DFT results

The (310) face of monoclinic Tl6Te3S (C2/m, monoclinic) was studied in r²SCAN+rVV10, where its surface formation energy equals 0.3 J/m2.
Within r2SCAN, tetragonal AgZnGaS3 (I-42d, tetragonal) (temperature: 300) is found to have a lattice contribution to the thermal conductivity at 300 K, maximized over direction (Boltzmann equation, r2SCAN functional) of 2.12 W/m-K, a lattice contribution to the thermal conductivity at 300 K (directional average, single isotope per element, r2SCAN + BTE) of 2.12 W/m-K, a r2SCAN BTE 4ph share of heat-carrying phonon scattering at T = 300 K of 20.8 %, a phonon mean-free-path at a normalised accumulated thermal conductivity of 0.5 at 300 K (Peierls–Boltzmann equation, r²SCAN) of 58.6 nm, a lattice contribution to the thermal conductivity along a at 300 K (Boltzmann transport, r2SCAN functional) of 2.12 W/m-K and a lattice thermal conductivity along the b axis at 300 K (BTE, r2SCAN) of 2.12 W/m-K.